Calculated properties

MoWS4 in Pm by PBE+D3(BJ) -> mean distance d_avg of the 3 nearest atoms from the S site 2.431 angstrom
PtTaS4 in P2/m by PBE+D3(BJ) -> mean distance d_avg of the 3 nearest atoms from the S site 2.443 angstrom
BaSO3 in P2_1/m by PBEsol -> mean distance d_avg of the 3 nearest atoms from the S site 1.542 angstrom
ReWS4 in Pm by PBE+D3(BJ) -> mean distance d_avg of the 3 nearest atoms from the S site 2.422 angstrom